Calculated properties

At the r²SCAN+rVV10 level, Pd1 S1 Se1 (space group P212121, orthorhombic) shows a calculated minimum vertical gap of the isolated monolayer minus its band gap of 0.24 eV, a monolayer ionization potential of 5.69 eV, a vacuum level difference across the freestanding monolayer of 0.00 eV, a calculated band gap increase from bulk to freestanding monolayer of 1.43 eV and a 2D magnetization M2D of a freestanding layer of 0 μB per nm².